DFT results

We ran DFT-r2SCAN on CsSiAsTe (P-43m, No. 215) and found that its volume is 52 Å³ per atom.

When PbSnC4N2H16I6 (P1, No. 1) is calculated with optB86b-vdW, the volume is 17 Å³ per atom.

We ran DFT-r2SCAN on MnIr2Se4 (P2/m) and found that its volume is 19 Å³ per atom.

We ran DFT-r2SCAN on K3Ba2P (R-3m, No. 166) and found that its volume is 62 Å³ per atom.

When La3TiO6 (Cmc21) is calculated with r2SCAN+U, the volume is 16 Å³ per atom.

We ran DFT-r2SCAN on GdYH2O2 (Pmc2_1, No. 26) and found that its volume is 13 Å³ per atom.

We ran r2SCAN+rVV10 on Ge2TeCl3 (P3m1, No. 156) and found that its volume is 26 Å³ per atom.

We ran r2SCAN+U on Cu3Mg2TaO6 (P6_3/mcm, No. 193) and found that its volume is 12 Å³ per atom.